Simulation summary

Compound	Symmetry	Functional	E_inv (r2SCAN, negative for inverted bands) [eV]
TlIrI6 (thallium iridium iodide)	R-3m, #166	r2SCAN with spin-orbit coupling	0.39
SrBi2Po4	R-3m, #166	r2SCAN with spin-orbit coupling	-0.66
Sb2SeI	R-3m, #166	r2SCAN with spin-orbit coupling	-0.29
NaZnBi	P4/nmm	r2SCAN with spin-orbit coupling	0.00